Crystal  Case  Method  Remark  Bond dissociation energy at 0 K [eV]
P + SH dissociation channel of the isolated P(SH) molecule  -  B2GP-PLYP-D3(BJ)//ωB97X-D3(BJ)  not checked against measurements; a ground state's spin is unsure  2.66
gas-phase dissociation Hf(CH2Ph)Cl3 → HfCl3 + CH2Ph  -  PBE0-D3(BJ)//ωB97X-D3(BJ)  not checked against measurements  2.93
reaction AsOCl(g) → AsO(g) + Cl(g)  -  PBE0-D3(BJ)//ωB97X-D3(BJ)  not checked against measurements  3.48
the gas-phase dissociation InMe(NHtBu) → In(NHtBu) + CH3  -  B2GP-PLYP-D3(BJ)//ωB97X-D3(BJ)  not checked against measurements  0.67
reaction BOF2(g) → BF2(g) + O(g)  -  r2SCAN-D4//ωB97X-D3(BJ)  not checked against measurements  5.71
reaction CCl3O(g) → COCl2(g) + Cl(g)  parent molecule: trichloromethoxy radical  r2SCAN-D4//ωB97X-D3(BJ)  not checked against measurements  -0.47
gas-phase dissociation SiCl2(OMe2) → SiCl2 + Me2O  -  ωB97M-V//ωB97X-D3(BJ)  not checked against measurements  0.66
reaction GaCl3(CO)(g) → GaCl2(CO)(g) + Cl(g)  -  PBE0-D3(BJ)//ωB97X-D3(BJ)  not checked against measurements  4.21
gas-phase dissociation GaMe2(iPr) → GaMe(iPr) + CH3  -  r2SCAN-D4//ωB97X-D3(BJ)  not checked against measurements  2.94
gas-phase dissociation SiMe(CF3) → Si(CF3) + CH3  -  B2GP-PLYP-D3(BJ)//ωB97X-D3(BJ)  not checked against measurements  3.19
gas-phase dissociation MoOCl(OiPr) → MoOCl + OiPr  -  r2SCAN-D4//ωB97X-D3(BJ)  not checked against measurements  4.13
the gas-phase dissociation Ru(CO)(CNMe) → Ru(CNMe) + CO  CNMe: methyl isocyanide  ωB97M-V//ωB97X-D3(BJ)  not checked against measurements; unsure, as CCSD(T) disagrees; a ground state's spin is unsure  1.67
reaction MnCl(CO)3(g) → MnCl(CO)2(g) + CO(g)  -  PBE0-D3(BJ)//ωB97X-D3(BJ)  not checked against measurements  0.77
the gas-phase dissociation SeOF3 → SeF3 + O  -  ωB97M-V//ωB97X-D3(BJ)  not checked against measurements  2.58
reaction InCl(OH)(g) → In(OH)(g) + Cl(g)  -  PBE0-D3(BJ)//ωB97X-D3(BJ)  not checked against measurements  2.08
gas-phase dissociation TiCpCl2 → TiCpCl + Cl  -  CCSD(T)//ωB97X-D3(BJ)  not checked against measurements  4.56
gas-phase dissociation GaEtCl → GaEt + Cl  -  PBE0-D3(BJ)//ωB97X-D3(BJ)  not checked against measurements  3.12
reaction RuF3(g) → RuF2(g) + F(g)  -  PBE0-D3(BJ)//ωB97X-D3(BJ)  not checked against measurements  3.17
reaction Ti(SiCl3)Cl3(g) → Ti(SiCl3)Cl2(g) + Cl(g)  -  r2SCAN-D4//ωB97X-D3(BJ)  not checked against measurements  3.98
the gas-phase dissociation GeCl2I → GeCl2 + I  -  r2SCAN-D4//ωB97X-D3(BJ)  not checked against measurements  0.99
reaction SnBr2I(g) → SnBr2(g) + I(g)  -  r2SCAN-D4//ωB97X-D3(BJ)  not checked against measurements  1.03
the gas-phase dissociation FCN → CF + N  parent molecule: cyanogen fluoride  B2GP-PLYP-D3(BJ)//ωB97X-D3(BJ)  not checked against measurements  7.21
the gas-phase dissociation SiMeI → SiI + CH3  -  ωB97M-V//ωB97X-D3(BJ)  not checked against measurements  3.11
gas-phase dissociation ZnMe(OH) → ZnMe + OH  -  ωB97M-V//ωB97X-D3(BJ)  not checked against measurements  4.37